DFT results

With r2SCAN meta-GGA, we obtain for a film, in (110) orientation, of CuZnO2 (thickness ≈ 8 Å, indexed as {110} in the underlying tetragonal cell, Mg substituted for the outermost Cu) a magnetic moment of 0.1 μ_B/atom.

Calculations on the (001) surface plane of RhCo (space group #12) (3.9 Å thick) with r2SCAN meta-GGA yield a magnetic moment of 1.6 μ_B/atom.

With GGA-PBEsol, we obtain for ordered MnCoAl0.5In1.5 (space group #69) a magnetic moment of 0.9 μ_B/atom.

With GGA-PBEsol, we obtain for the (001) surface of B20 MnSi (space group P213) (6.7 Å film) a magnetic moment of 0.8 μ_B/atom.

Calculations on CuRu3 (space group #221) with r2SCAN meta-GGA yield a magnetic moment of 0.7 μ_B/atom.

With GGA-PBE, we obtain for Hf2MnAs2 (space group Cm) a magnetic moment of 0.4 μ_B/atom.

Calculations on a sheet of 1T-CrTe2 (space group P-3m1) (1 layer) with vdW-DF yield a magnetic moment of 0.8 μ_B/atom.

With DFT-LDA, we obtain for IrNi2Cu (space group Pmmm) a magnetic moment of 0.0 μ_B/atom.